hydroxylated α-cristobalite SiO₂(101) (single silanols, 4.9 OH/nm²), band of the skeletal bend at CH bonded to two C and Hf (mixed with the bend of CH bonded to two C and Hf; skeletal bend at Hf bonded to five C, N and two O; the higher in wavenumber of 2 such; 2 modes per cell) at the reacting site before the step O-Hf(C5H5)(NMe2)(OH)* + H2O → O-Hf(C5H5)(OH)2* + HNMe2 (earlier: HfCp(NMe2)3 binds at O-H and loses NMe2 as HNMe2, then H2O replaces the grafted group's NMe2 with OH, releasing HNMe2), 1.6 nm² supercell by rev-vdW-DF2 (remark: such values missed their lab check in r2SCAN+rVV10) -> harmonic wavenumber (intensity-weighted mean) 835 cm-1
clean Ru(0001), band of the rock of CH3 bonded to Al (2 modes per cell) at the reacting site before the step AlMe2* → AlMe* + Me* (earlier: AlMe3 monomer dissociates at its bond to Me), 1.0 nm² supercell by r²SCAN+rVV10 (remark: such values missed their lab check in r2SCAN+rVV10; one Me had left the Al atom beforehand, which the equation doesn't show; other bonds also changed, which the equation doesn't show) -> harmonic wavenumber (intensity-weighted mean) 611 cm-1, harmonic wavenumber with D in place of H 470 cm-1